First-principles data

We ran DFT-PBEsol on a neutral Fe-on-Th antisite defect (FeTh) in Fe2Si2Th (I4/mmm) (relative to the pure elements, supercell of 25 atoms) and found that its ΔEf is 4.74 eV.
We ran r2SCAN+D3(BJ)-ATM+SOC on the (010) surface of Hf2TiMoN2 (Amm2) (14.9 Å film) and found that its γ_surf is 2.83 J m⁻².
When AgAlSTe (Cc) is calculated with rMS-RPBEl, the me* is 0.17 mₑ.
When a B-for-C substitution (B_C) (next to 2 Hf, 3 Ta and 1 V) in C4HfTa4V (P2/m) (substitution level 1/16) is calculated with SevenNet-0 (machine-learned potential), the ΔE_sub is 0.64 eV.
We ran DFT-PBEsol on yttrium hexaboride (Pm-3m) and found that its average DOS within approximately ±0.4 eV of the Fermi level is 0.120 states/eV per atom.
We ran hybrid DFT (HSE06) on Cu2PdTi2Zn2 (R-3m) (remark: doubtful: it includes the strain energy of another functional's geometry) and found that its ΔEf is -0.23 eV/atom.
We ran hybrid DFT (HSE06) on a (100) slab of FeGeSc (I4/mmm) (7.8 Å thick layer) and found that its average DOS within approximately ±0.2 eV of the Fermi level is 0.357 states/eV per atom, its spin polarization ratio near the Fermi energy is -10.30 % and its largest local magnetic moment (spin contribution) is 2.890 μ_B.
We ran HSE12 on a (100) slab of BaGa2Mg5 (Immm) (11.2 Å thick layer) and found that its average DOS within approximately ±0.2 eV of the Fermi level is 0.355 states/eV per atom.
We ran hybrid DFT (HSE06) on a (10-10) slab of CMgTi2 (P6_3/mmc) (13.3 Å thick layer) (remark: doubtful: it includes the strain energy of another functional's geometry) and found that its γ_surf is 2.22 J m⁻².
We ran BEEF-vdW on the (10-11) surface of Ti2Au2C (R-3m) (10.5 Å film) and found that its average DOS within approximately ±0.2 eV of the Fermi level is 0.581 states/eV per atom.
We ran DFT (LDA) on a neutral vacant Mg site (VMg) (site 1 of 3) in Mg7Sb (P-6m2) (48 atoms/cell) (remark: doubtful) and found that its average DOS within approximately ±0.4 eV of the Fermi level is 0.403 states/eV per atom.
When a (101) slab of Ir3Ti2V (P4/mmm) (11.0 Å thick layer) is calculated with DFT (LDA) (remark: doubtful: it includes the strain energy of another functional's geometry), the γ_surf is 2.90 J m⁻².
When Ag2AlF5 (Immm) is calculated with SOGGA, the me* is 0.52 mₑ.
We ran TM on a Pb-for-Rh substitution (PbRh) in O4RhScZn (Imma) (substitution level 1/4) (remark: doubtful: it includes the strain energy of another functional's geometry) and found that its ΔE_sub is 0.62 eV.
When BiPSc2 (P6_3/mmc) is calculated with r2SCAN+rVV10, the average DOS within approximately ±0.4 eV of the Fermi level is 0.434 states/eV per atom.
We ran DFT (r2SCAN) on EuRhAl4Si2 (P4/mmm) and found that its average DOS within approximately ±0.4 eV of the Fermi level is 0.439 states/eV per atom, its spin polarization ratio near the Fermi energy is 49.41 % and its largest local magnetic moment (spin contribution) is 6.459 μ_B.